{"compound": "Mo2MnB2", "space_group": "P4/mbm", "method": "r2SCAN meta-GGA", "average Bader volume of Mo [Å^3]": 12.8, "average Bader volume of Mn [Å^3]": 10.0, "average Bader volume of B [Å^3]": 8.8}